According to r2SCAN meta-GGA, Ni3In (space group P6_3/mmc) (spins ferromagnetic) has a net magnetization of 0.21 μB/atom. At the HSE06 hybrid DFT level, L10 NiFe (space group P4/mmm) (+2.25% shear strain between [001] and [110]) shows a calculated energy band gap of 0.00 eV. At the HSE06 hybrid DFT level, Cs2AuBi (space group Cmcm) (remark: doubtful: it includes the strain energy of another functional's geometry) shows a formation energy from the elements of -0.49 eV atom⁻¹. According to SOGGA, CaPt2GaSi (space group P4/nmm) has an electronic density of states near the Fermi level (within about 0.2 eV) of 0.558 states/eV per atom. According to HSE06 hybrid DFT, ZnCdMnNbO6 (space group P1) (no spin) (remark: doubtful: it includes the strain energy of another functional's geometry) has an energy relative to the FM-initialized state of 2791 meV per Mn atom. According to HSE06+D3(BJ), LaHBrI (space group P-3m1) has an electron band mass of 0.62 m₀. At the HSE06 hybrid DFT level, TiNiSi3 (space group Cmmm) shows a cell volume per atom of 14.0 Å^3/atom. According to RPA@PBEsol, WMnFeZn (space group F-43m) (remark: doubtful: it includes the strain energy of another functional's geometry) has a formation energy from the elements of 0.11 eV atom⁻¹. At the GGA-PBEsol level, ordered Mn2HgS2.5Se0.5 (space group P3m1) shows a net magnetization of 1.66 μB/atom. According to r2SCAN meta-GGA, Ba2HgSbBi (space group Cmc2_1) (+0.75% biaxial strain in the (001) plane) has a longest Ba bond length in the first coordination shell of 3.616 Å and a strain perpendicular to the (001) plane of -1.034 %. According to rVV10, Cd3ZnSe4 (space group R3m) has a hole effective mass (harmonic mean over directions) of 0.104 m₀. At the DFT-LDA level, LiTaRuSi (space group F-43m) (remark: without LO-TO splitting) shows a highest phonon wavenumber at q = 0 (without LO–TO splitting) of 477 cm-1. At the SevenNet-0+D3(BJ) (machine-learned potential) level, Pb3Sc4O9 (space group R3) shows a formation energy from the elements of -2.66 eV atom⁻¹. At the BEEF-vdW level, LiIn3As2S2 (space group P-4m2) shows a formation energy from the elements of -0.60 eV atom⁻¹. At the GGA-PBEsol level, Pd8AgGe2 (space group C2/m) shows a formation energy from the elements of -0.32 eV atom⁻¹. At the r²SCAN+SOC level, MnFe2Al (space group F-43m) (remark: not the ground state) shows a calculated energy band gap of 0.00 eV. At the GGA-PBEsol level, HfZr2Cu (space group P4/mmm) shows a C33 of 153.0 GPa, a C44 of 66.40 GPa, a Poisson's ratio (Hill) of 0.316, an aggregate compressional wave velocity VP of 4.449 km/s, a polycrystalline shear wave velocity of 2.308 km/s and a θD^el of 286.6 K. At the r2SCAN meta-GGA level, Sn2Ta2O7 (space group C2/m) (+1% biaxial strain in the (001) plane) shows an electron band mass of 1.08 m₀. At the PBEsol+DMFT level, Al5PtNi2 (space group I4/mmm) (on the lattice of Fe5PtNi2) shows a maximum long-time d-shell magnetic moment in the paramagnetic phase of 0.029 Bohr magnetons, a maximum equal-time d-shell moment of 0.918 Bohr magnetons and a mass enhancement factor of 1.043. At the r2SCAN meta-GGA level, Ti2VCN2 (space group I4mm) (at 8 GPa) shows a ρ_calc of 5.654 g/cc, a mean nearest-neighbour distance of 2.057 Å and a mean V-site bond distance (CN = 6) of 2.085 Å. At the rev-vdW-DF2 level, Mo2WPt6Cu3 (space group Cmmm) (+2% biaxial strain in the (001) plane) shows a calculated energy band gap of 0.00 eV. At the r²SCAN-L level, Zr2N2Te (space group P-3m1) shows an electronic density of states near the Fermi level (within about 0.2 eV) of 0.115 states/eV per atom. According to OFR2, TiCo3Pt5 (space group Imm2) has an electronic density of states near the Fermi level (within about 0.2 eV) of 0.821 states/eV per atom, a spin polarization near EF of -40.56 % and a largest atomic spin magnetic moment of 1.839 Bohr magnetons. According to r2SCAN meta-GGA, aluminium (space group Fm-3m) has a lattice parameter a of 3.994 Å, a ρ_calc of 2.812 g/cc, a mean nearest-neighbour distance of 2.824 Å, a shortest Al–X distance (X in the first shell) of 2.824 Å and a longest Al bond length in the first coordination shell of 2.824 Å. Experimentally, it has a = 4.05 Å (fcc, 298 K, X-ray diffraction) and a density of 2.7 g/cm³ (cubic, 293 K). At the GGA-PBEsol level, ordered Zr0.5Ti0.5O2 (space group P-42_1m) (+2% uniaxial strain along [001]) shows a cell volume per atom of 11.6 Å^3/atom. At the GLLB-SC level, ordered PbHgS0.5Se1.5 (space group P3m1) shows a hole effective mass (harmonic mean over directions) of 0.643 m₀. At the GGA-PBEsol level, Sr4Hf3O10 (space group I4/mmm) (+1% biaxial strain in the (110) plane, other dimensions held) shows a hole effective mass (harmonic mean over directions) of 1.347 m₀, an energy difference ΔE with respect to the unstrained lattice of 2.815 meV per atom and an average in-plane normal stress (+ tensile, − compressive) of 3.409 GPa. At the r2SCAN meta-GGA level, CoLi7 (space group Fm-3m) (remark: not the ground state; doubtful) shows a cell volume per atom of 17.7 Å^3/atom. At the GGA-PBEsol level, Sr2Mn4PbSi3 (space group Amm2) shows an electronic density of states near the Fermi level (within about 0.2 eV) of 0.495 states/eV per atom, a spin polarization near EF of 6.33 % and a largest atomic spin magnetic moment of 2.018 Bohr magnetons. According to r²SCAN+rVV10, V5WRu4 (space group P4/mmm) has a calculated energy band gap of 0.00 eV. At the GW (G₀W₀@HSE06) level, Tl5AuO2Se (space group P4/mmm) (on the lattice of Cs5AuO2Se) shows a calculated energy band gap of 0.42 eV. According to r2SCAN meta-GGA, GdPtPO (space group P4/nmm) has a reflectance at 589 nm of 17.86 %, a refractive index at 589 nm of 2.388, an Im(ñ) at 589 nm of 0.390, a refractive index at 193 nm of 2.208 and an Im(ñ) at 193 nm of 1.312.